DFT results

compound  functional  result
Co (110) (Fm3̄m) deposited on CdSe (110) (F4̄3m)  r2SCAN+rVV10  minimum atom–atom distance between film and substrate 2.49 Å; interface dipole Δ 0.0637 eV
Ta₂AlC (0001) (P6₃/mmc) deposited on Bi₂Se₃ (0001) (R3̄m)  r2SCAN+rVV10  minimum atom–atom distance between film and substrate 2.55 Å; interface dipole Δ 0.133 eV
ZrTe₂ (0001) (P3̄m1) deposited on BaO₂ (110) (I4/mmm)  r2SCAN+rVV10  minimum atom–atom distance between film and substrate 3.52 Å; interface dipole Δ 1.63 eV
Ag (100) (Fm3̄m) deposited on As₂O₅ (100) (P2₁2₁2₁), lattice match 2  r2SCAN+rVV10  minimum atom–atom distance between film and substrate 2.33 Å; interface dipole Δ -1.74 eV
LaPt₂ (110) (Fd3̄m) deposited on ZnSe (110) (F4̄3m)  r2SCAN+rVV10  minimum atom–atom distance between film and substrate 2.47 Å; interface dipole Δ -1.84 eV
Pt (110) (Fm3̄m) deposited on LaAlO₃ (110) (Pm3̄m)  r2SCAN+rVV10  minimum atom–atom distance between film and substrate 1.98 Å; interface dipole Δ 0.891 eV
Co₂MnAl (100) (Fm3̄m) deposited on KZnF₃ (100) (Pm3̄m)  r2SCAN+rVV10  minimum atom–atom distance between film and substrate 2.07 Å; interface dipole Δ -0.565 eV
Pnma PtSi(101) on P21/m ZrSe3(001)  r2SCAN+rVV10  minimum atom–atom distance between film and substrate 2.42 Å; interface dipole Δ 0.149 eV
BaMoO₃ (100) (Pm3̄m) deposited on Si (100) (Fd3̄m)  r2SCAN+rVV10  minimum atom–atom distance between film and substrate 2.44 Å; interface dipole Δ -2.51 eV
I4/mmm Ba3In2O6(001) on Ima2 Ba2In2O5(100)  r2SCAN+rVV10  minimum atom–atom distance between film and substrate 2.06 Å
P63/mmc Mg(0001) on Aea2 Si2CN4(100)  r2SCAN+rVV10  minimum atom–atom distance between film and substrate 2.00 Å; interface dipole Δ -1.04 eV
C (110) (Fd3̄m) deposited on KCl (110) (Fm3̄m), lattice match 2  r2SCAN+rVV10  minimum atom–atom distance between film and substrate 3.10 Å
Ti₂N (110) (P4₂/mnm) deposited on ZnAl₂S₄ (111) (Fd3̄m)  r2SCAN+rVV10  minimum atom–atom distance between film and substrate 2.38 Å; interface dipole Δ 0.000821 eV
Sc₃InN (111) (Pm3̄m) deposited on MoS₂ (0001) (R3m)  r2SCAN+rVV10  minimum atom–atom distance between film and substrate 2.50 Å; interface dipole Δ -0.839 eV
I-42d AgInSe2(103) on Fd-3m Si(100), fit 2  r2SCAN+rVV10  minimum atom–atom distance between film and substrate 2.31 Å; interface dipole Δ 0.604 eV
P-6m2 WC(10-10) on R-3m KYS2(10-14), fit 2  r2SCAN+rVV10  minimum atom–atom distance between film and substrate 1.86 Å; interface dipole Δ 1.72 eV
Pm-3m TiRu(100) on Fm-3m BaTe(100)  r2SCAN+rVV10  minimum atom–atom distance between film and substrate 2.68 Å; interface dipole Δ 0.870 eV
SrNbO₃ (100) (Pnma) deposited on AlAs (110) (F4̄3m)  r2SCAN+rVV10  minimum atom–atom distance between film and substrate 1.80 Å; interface dipole Δ -1.63 eV
Hf₃Ge (100) (P4₂/n) deposited on C (100) (Fd3̄m)  r2SCAN+rVV10  minimum atom–atom distance between film and substrate 2.10 Å
Hf₂S (0001) (P6₃/mmc) deposited on SrGeTeO₆ (0001) (P312)  r2SCAN+rVV10  minimum atom–atom distance between film and substrate 3.20 Å; interface dipole Δ 1.46 eV
Cu (111) (Fm3̄m) deposited on Cu₂GeSe₃ (010) (Cc)  r2SCAN+rVV10  minimum atom–atom distance between film and substrate 2.32 Å; interface dipole Δ 0.0277 eV
NbAs (103) (I4₁md) deposited on SiGe (110) (F4̄3m)  r2SCAN+rVV10  minimum atom–atom distance between film and substrate 2.37 Å; interface dipole Δ -0.125 eV
YZn (100) (Pm3̄m) deposited on Sb₂S₃ (100) (Pnma)  r2SCAN+rVV10  minimum atom–atom distance between film and substrate 2.53 Å; interface dipole Δ -1.38 eV
Im-3m Nb(100) on Pbca HfO2(010)  r2SCAN+rVV10  minimum atom–atom distance between film and substrate 2.10 Å; interface dipole Δ -0.0832 eV